Calculated properties

With EAM (force field), we obtain for WMo8 [I4/mmm] (+2.4% biaxial strain in the (100) plane) a strain energy of 27.99 meV/atom and a direction-averaged in-plane stress σip (positive for tension) of 11.55 GPa.